{"formula": "TiMoN₂", "sg": "R3̄m", "xc": "DFT (r2SCAN)", "electronic density of states near the Fermi level (within about 0.2 eV) [states/eV per atom]": 0.513, "average Fermi velocity [10⁵ m/s]": 5.379}
{"formula": "Hf₃Ta₂S₆Se₄", "sg": "P3m1", "case": "+2.4% biaxial strain in the (0001) plane, other dimensions held", "xc": "PBE+D3(BJ)", "mean nearest-neighbour distance [angstrom]": 2.564, "shortest center-to-vertex distance in the S coordination polyhedron [angstrom]": 2.515, "maximum distance from S to its first-shell neighbors [angstrom]": 2.534}
{"formula": "In₂AlAsSb₂", "sg": "Imm2", "case": "+1.2% biaxial strain in the (100) plane", "xc": "PBE+D4", "calculated E_g [eV]": 0.00}
{"formula": "PtAg₂Ir₃", "sg": "P4mm", "xc": "PET-OMat-S (machine-learned potential)", "elastic constant C44 [GPa]": 72.17}